Calculated properties

r²SCAN+rVV10 predicts that a free-standing (101) film of 8 cation layers cut from polar orthorhombic (Pca21) HfO2 (polar axis c, with 3 HCl taken up on each face per 36 Å² cell, faces named by its polarization as cut) (remark: not checked against measurements) has an energy of the crystal that it was cut from relative to the bulk monoclinic (P21/c) phase of 44.8 meV per cation.

r²SCAN on r²SCAN+rVV10 geometries predicts that a free-standing ZrO₂ slab (parent phase: tetragonal P42/nmc, orientation: (110), cation layers: 2) (indexing cell: 3.6 × 3.6 × 5.2 Å, adsorbates: none, symmetry: constrained) (remark: not checked against measurements) has an energy of the crystal that it was cut from relative to the bulk monoclinic (P21/c) phase of 79.8 meV per cation.

r²SCAN+rVV10 gives a slab model of the orthorhombic Pca21 Hf₀.₅Zr₀.₅O₂ (011) surface (free-standing, 7 cation layers) (Ps along c, interleaved Hf and Zr atomic layers, nothing adsorbed) (remark: not checked against measurements) an energy of the crystal that it was cut from relative to the bulk monoclinic (P21/c) phase of 38.7 meV per cation.